First-principles data

## PtCo8 (I4/mmm)
r²SCAN results
remark: doubtful: it includes the strain energy of another functional's geometry
ΔH_f: -0.03 eV per atom

## ordered Hg0.5Cd0.5S0.5Te0.5 (R3m)
LDA results
ΔH_f: -0.31 eV per atom

## HfAg2MgSe4 (I-4)
PET-OMat-S (machine-learned potential) results
ΔH_f: -0.77 eV per atom

## LiNbRuSi (F-43m)
PET-OMat-S (machine-learned potential) results
ΔH_f: -0.51 eV per atom

## CsKNaP (P-3m1)
r²SCAN results
ΔH_f: -0.39 eV per atom

## MoSSe (Cm)
rev-vdW-DF2 results
ΔH_f: -0.86 eV per atom

## Zr3Se (Cmcm)
PBEsol results
ΔH_f: -0.78 eV per atom

## Nb4W2PtCu (R-3m)
HSE06 results
ΔH_f: -0.02 eV per atom

## FeRuMg2O6 (R3), R3 ordering, 54% unlike pairs
r²SCAN results
ΔH_f: -2.01 eV per atom

## Zr3C2 (P4/mbm)
r²SCAN+SOC results
ΔH_f: -0.31 eV per atom

## In4Al3Sb4As3 (Imm2)
PET-OMat-S (machine-learned potential) results
ΔH_f: -0.18 eV per atom

## KLiSeO4 (Imm2), Imm2 order
r²SCAN results
remark: doubtful: a missing or small moment may come from starting with too little spin, or none
ΔH_f: -1.24 eV per atom

## Sn3SeTe2 (C2/c)
r²SCAN results
ΔH_f: -0.30 eV per atom

## Hg2SSe (Pmmn)
MACE-MPA-0 (machine-learned potential) results
ΔH_f: -0.01 eV per atom

## H4MnP3NS6 (R3)
r²SCAN results
ΔH_f: -0.42 eV per atom

## W7Nb2 (P-3m1)
SCAN results
remark: doubtful: it includes the strain energy of another functional's geometry
ΔH_f: -0.03 eV per atom